First-principles data

Task: estimate the r2SCAN with half a core hole result for the O atom (of those within 4 Å) whose 1s level changes most at an O vacancy (charge +2) in In-Ga-Zn oxide (amorphous, 1:2:1 metal atomic ratio) (remark: such values missed their lab check; a learned potential made the glass; some sites aren't minima in HSE06; some sites include a lasting rearrangement of the glass).
Answer: shift of the centroid of the O K-edge absorption (relative to the same atom without the defect, mean over the 3 sites where it's bonded to 3 Ga) -0.10 eV, shift of the centroid of the O K-edge absorption (relative to the same atom without the defect, mean over the 3 sites where it's bonded to 2 In and 1 Ga) 0.06 eV, shift of the centroid of the O K-edge absorption (relative to the same atom without the defect, mean over the 3 sites where it's bonded to 1 In and 2 Ga) -0.28 eV and shift of the centroid of the O K-edge absorption (relative to the same atom without the defect, mean over the 4 sites where it's bonded to 1 In, 2 Ga and 1 Zn) -0.35 eV